First-principles data

Task: estimate the r2SCAN+rVV10 result for a film of α-Pt₂Si(100) on hexagonal Ru(101̄0), lattice match 4.
Answer: work of separation 4.26 J m⁻², shortest interfacial contact distance 2.40 Å and work function difference (film minus the substrate) 0.423 eV

Task: estimate the r2SCAN+rVV10 result for a film of orthorhombic Ti₃B₄(001) on cubic NaF(100) (remark: this method failed a lab check: work of separation).
Answer: work of separation 0.517 J m⁻²